Simulation summary

* 4H-silicon carbide, Mg–vacancy defect pair (MgSi–VC), 4H polytype, charge -1, spin 1/2, on the hexagonal site of C and the quasi-cubic site of Si, about Cs symmetry, nucleus: C with 4 Si at 1.87 to 1.90 Å, 4.88 Å from the atom with the most spin, mean of 2 alike: PBEsol on HSE06 geometries isotropic ¹³C hyperfine coupling constant 18.3 MHz, anisotropic ¹³C HFC A_aniso (A∥ = A_iso + 2A_aniso) 2.54 MHz, N↑ − N↓ in the atom's Voronoi cell 0.029 electrons